{"formula": "Si(100)-(2×1) with every dimer capped by one OH and one H, the OH groups aligned on one side of the row", "case": "surface Si atom (bonded to O and 2 Si, and to O of the adsorbate; 1.4 Å below the adsorbate-free surface's top heavy atom) beside reacted Co(CO)3(NO) (turned into C3HCoNO4 (with H from the slab, on Si)), coverage = 0.85/nm2", "xc": "HSE06 ΔSCF on r2SCAN+rVV10 geometries", "remark": "its lab check passed, but had no case like this; the surface is metastable, as it has a lower form; other products may be lower", "E_B(Si 2p3/2) (adsorbate-free surface E_vac = 0, calibrated to one experimental line) [eV]": 105.30, "ΔBE(Si 2p3/2) vs. the substrate peak [eV]": 1.61}
{"formula": "4H-CSi", "case": "fluorine–vacancy complex (F_C–V_C), kk configuration on C sites, total magnetic moment 1 μ_B for q = 0 and 0 μ_B for q = -1", "xc": "DD-r2SCAN", "(−1/0) thermodynamic transition level above the valence band edge [eV]": 2.41, "(−1/0) thermodynamic transition level below the conduction band edge [eV]": 1.10}
{"formula": "diamond-cubic Ge", "sg": "Fd-3m, No. 227", "case": "zinc interstitial (Znᵢ), at the measured lattice, charge +1, spin 1/2, about Td symmetry, nucleus: Ge with 4 Ge at 2.45 to 2.51 Å and 1 Zn at 2.87 Å, 2.87 Å from the atom with the most spin, mean of 6 alike", "xc": "hybrid DFT (HSE06)", "remark": "probably depends on the cell's size; the isotropic part lacks core polarization", "⁷³Ge isotropic HF parameter a [MHz]": -12.4, "uniaxial part (A∥ − A_iso)/2 of the Ge-73 hyperfine tensor [MHz]": -0.17}
{"formula": "amorphous In-Ga-Zn oxide (In:Ga:Zn = 2:3:1)", "case": "In atom (bonded to 5 O; 3.00 Å from the defect) at an O vacancy (charge +2; the missing O was bonded to 1 In, 1 Ga and 1 Zn; nearest metals Zn at 2.3 Å, In at 2.4 Å, Ga at 2.6 Å, In at 3.0 Å and In at 3.2 Å)", "xc": "DFT (r2SCAN)", "remark": "such values missed their lab check, which had only other elements; a learned potential made the glass; includes a lasting rearrangement of the glass; the sign means little, as η is near 1", "C_Q(¹¹⁵In) [MHz]": 118, "η_Q": 0.95}
{"formula": "fcc Al symmetric tilt Σ5 (310)/[001] GB with F solute", "case": "A = 1.01 nm² per solute", "xc": "RPBE", "remark": "the same calculation in r2SCAN missed its lab check", "segregation energy from its most stable form, off the lattice sites beside an empty Al site, in bulk Al (negative if bound) (most stable site) [eV]": -0.56}
{"formula": "rhombohedral AlLaO₃", "sg": "R-3c, No. 167", "case": "calcium on the aluminum site (Ca_Al)", "xc": "r2SCAN with HSE06 band edges + a polaron self-interaction correction", "remark": "r2SCAN misplaces the host's 4f levels; the host's gap may be too narrow; this method missed its lab check", "(−1/0) thermodynamic transition level above the valence band edge [eV]": 0.91, "(−1/0) thermodynamic transition level below the conduction band edge [eV]": 4.41}
{"formula": "low-density a-InGaZnO₄ model with ρ = 5.24 g·cm⁻³", "case": "In atom (neighbours O at 2.06, 2.15 and 2.21 Å; nearest metal In at 3.29 Å; 2.86 Å from the defect) with the most spin in its sphere at an O vacancy holding one H (charge 0; as H on metal; the missing O was bonded to 2 In and 1 Ga; nearest metals Ga at 1.9 Å, In at 2.3 Å, In at 2.4 Å, In at 2.9 Å and Ga at 3.2 Å)", "xc": "LAK on r2SCAN geometries", "remark": "not checked against measurements; a learned potential made the glass; the isotropic part lacks core polarization; this form is never the stable one in HSE06", "¹¹⁵In hyperfine tensor average (A_xx + A_yy + A_zz)/3 [MHz]": 7038, "smallest-magnitude eigenvalue of the In-115 hyperfine matrix [MHz]": 6970, "intermediate-magnitude principal value of the ¹¹⁵In hyperfine tensor [MHz]": 6982, "largest-magnitude principal value of the ¹¹⁵In hyperfine tensor [MHz]": 7163}
{"formula": "SiH3SiH2SiH2 adsorbed on Si-terminated MnP-type RhSi(011) (axes b < a < c) precovered with 4.4 PF3 per nm²", "case": "surface cell area 1.58 nm²", "xc": "rev-vdW-DF2", "minimum adsorbate–surface Si–Rh distance [angstrom]": 2.35, "shortest silicon-silicon bond from adsorbate to surface [angstrom]": 2.58, "minimum adsorbate–surface H–Si distance [angstrom]": 1.77, "longest Si-H bond length in the adsorbate [angstrom]": 1.65, "maximum Si–Si bond distance in the adsorbate [angstrom]": 2.38}
{"formula": "wurtzite BeO with Zn on 4.17% of the cation sites", "case": "stress-free, one quasi-random Be46Zn2O48 cell", "xc": "HSE06 on r2SCAN+rVV10 geometries", "remark": "this method missed its lab check", "theoretical band-gap energy (counting any defect levels) [eV]": 8.59}
{"formula": "SiO₂(101) (α-cristobalite, 4.9 single silanols/nm²)", "case": "band of the O-H stretch of hydrogen-bonded OH bonded to Si (the higher in wavenumber of 2 such; one mode per cell) at the reacting site after the step Hf-O-H* + AlMe3 → Hf-O-AlMe2* + CH4 (earlier: HfCl4 binds at O-H and loses Cl as HCl, then H2O replaces the grafted group's Cl with OH, releasing HCl (three times)), cell area 1.6 nm²", "xc": "DFT-PBEsol", "remark": "such values missed their lab check in r2SCAN+rVV10; the product may have lower forms", "ν̃_harm [cm⁻¹]": 3367}
{"formula": "rutile TiO₂ supercell (8 formula units) containing 1 oxygen vacancy and 2 Al substituting for Ti", "case": "most stable configuration found, (001)-oriented film coherently strained on RuO₂, Cm symmetry, ideal rutile axes with a ≤ b", "xc": "DFT-PBEsol", "remark": "not checked against measurements; the film keeps a shear from its dopants' order; undoped rutile TiO2 comes out much too soft; includes local shifts around the defects", "P_ionic from formal oxidation states [μC cm⁻²]": 12.4}
{"formula": "gas-phase insertion MoCp2Cl2 + SiF2 → Mo(SiClF2)Cp2Cl", "xc": "transition-state theory with Eckart tunneling on PW6B95-D3(BJ)//ωB97X-D3(BJ)", "remark": "the same calculation in ωB97M-V missed its lab check on rates; spin-contaminated; may be far slower at low pressure", "log₁₀ of the rate coefficient in cm³ molecule⁻¹ s⁻¹ at 100 °C in the high-pressure limit": -18.4, "log₁₀ of the rate coefficient in cm³ molecule⁻¹ s⁻¹ at 200 °C in the high-pressure limit": -17.8, "log₁₀ of the rate coefficient in cm³ molecule⁻¹ s⁻¹ at 300 °C in the high-pressure limit": -17.5, "log₁₀ of the rate coefficient in cm³ molecule⁻¹ s⁻¹ at 400 °C in the high-pressure limit": -17.2}
{"formula": "the reaction Mo((CH3)3CN)2(N(CH3)2)2* → Mo((CH3)3CN)(N(CH3)2)2* + (CH3)3CN* on Mo(110) precovered with 14.3 Zn per nm²", "case": "1.75 nm² cell", "xc": "harmonic transition-state theory on rev-vdW-DF2", "remark": "this method missed its lab check on clean surfaces' barriers; may be too fast, as any rise to the separated fragments isn't counted", "log₁₀ of the forward rate constant k_f (s⁻¹) at 200 °C": -10.5, "log₁₀ of the forward rate constant k_f (s⁻¹) at 300 °C": -6.7, "log₁₀ of the forward rate constant k_f (s⁻¹) at 400 °C": -4.0, "base-10 logarithm of the reactive sticking coefficient at 300 °C": -19.3}
{"formula": "MgSe₂Zn", "sg": "P-4m2, No. 115", "case": "rhodium on the magnesium site (Rh_Mg), alloy with ordered site occupancies", "xc": "r2SCAN+rVV10", "d_NN(Rh–Se) at q = +2 [angstrom]": 2.41, "Rh off-site displacement, q = +2 [angstrom]": 0.01, "d_NN(Rh–Se) at q = +1 [angstrom]": 2.45, "Rh off-site displacement, q = +1 [angstrom]": 0.02, "d_NN(Rh–Se) at q = 0 [angstrom]": 2.52, "Rh off-site displacement, q = 0 [angstrom]": 0.01}
{"formula": "single HF molecule on an intact free-standing monolayer of InSe", "xc": "RPBE-D3(0) on r2SCAN+rVV10 geometries", "remark": "r2SCAN+rVV10 missed its lab check on the few such cases measured; bonds of the sheet break open; the molecule splits and forms again on the way; partly strain, at r2SCAN+rVV10's lattice constant", "E_TS − E_sheet − E_gas for permeation [eV]": 1.69, "energy barrier E_b for crossing the membrane from the physisorption well [eV]": 1.83}
{"formula": "Ir(acac)(CO)₂* → Ir(CO)₂* + acac* on Ir(211)/CO (7.7 CO per nm²)", "case": "1.82 nm² cell, acac: acetylacetonate", "xc": "harmonic transition-state theory on RPBE//rev-vdW-DF2", "remark": "an adsorbed state may be short-lived; it may split as it lands; may be too fast, as any rise to the separated fragments isn't counted; the reactant is unbound in this method, so this means little", "log₁₀ of the forward rate constant k_f (s⁻¹) at 200 °C": 11.4, "log₁₀ of the forward rate constant k_f (s⁻¹) at 300 °C": 11.8, "log₁₀ of the forward rate constant k_f (s⁻¹) at 400 °C": 12.1}